First-principles data

[r²SCAN+U] CaLaCoFeO6 (Pc, monoclinic): valence-band effective DOS at 300 K = 3.6e+19 cm^-3, splitting between the top valence band and the next same-spin band = 0.00 eV, energy separation between the spin-up and spin-down valence-band maxima = 0.55 eV
[r²SCAN+U] Li4MnPdO6 (C2, monoclinic): valence-band effective DOS at 300 K = 1.2e+20 cm^-3, splitting between the top valence band and the next same-spin band = 0.23 eV, energy separation between the spin-up and spin-down valence-band maxima = 0.04 eV
[r²SCAN+U] CsZnMoF6 (Imma, orthorhombic): valence-band effective DOS at 300 K = 2.9e+20 cm^-3, splitting between the top valence band and the next same-spin band = 0.01 eV, energy separation between the spin-up and spin-down valence-band maxima = 1.32 eV
[r2SCAN] Ag2TcO2F4 (C2/m): valence-band effective DOS at 300 K = 3e+20 cm^-3, splitting between the top valence band and the next same-spin band = 0.35 eV, energy separation between the spin-up and spin-down valence-band maxima = 0.05 eV
[r²SCAN+U] Tl3WF7 (R3m, rhombohedral): valence-band effective DOS at 300 K = 6.1e+19 cm^-3, splitting between the top valence band and the next same-spin band = 0.00 eV, energy separation between the spin-up and spin-down valence-band maxima = 1.98 eV
[r²SCAN+U] SrCr3O(PO4)3 (P21/m, monoclinic): valence-band effective DOS at 300 K = 5.1e+20 cm^-3, splitting between the top valence band and the next same-spin band = 0.81 eV, energy separation between the spin-up and spin-down valence-band maxima = 0.54 eV
[r²SCAN+rVV10] Y6IrBr10 (P-1, triclinic): valence-band effective DOS at 300 K = 5.6e+19 cm^-3, splitting between the top valence band and the next same-spin band = 0.18 eV, energy separation between the spin-up and spin-down valence-band maxima = 0.07 eV
[r2SCAN] BiCu2VO6 (P-1, triclinic): valence-band effective DOS at 300 K = 1.4e+20 cm^-3, splitting between the top valence band and the next same-spin band = 0.00 eV, energy separation between the spin-up and spin-down valence-band maxima = 0.03 eV